{"compound": "additional Cl atom in a-Mo2C", "system": "model-averaged, top saddle of the lowest-energy percolating diffusion path", "method": "r²SCAN", "remark": "a learned potential made the glass", "dNN of Cl [angstrom]": 2.27, "number of nearest neighbours of Cl": 6}
{"compound": "additional Cl atom in a-Ta75Si25", "system": "model-averaged, top saddle of the lowest-energy percolating diffusion path", "method": "r²SCAN", "remark": "a learned potential made the glass", "dNN of Cl [angstrom]": 2.33, "number of nearest neighbours of Cl": 5}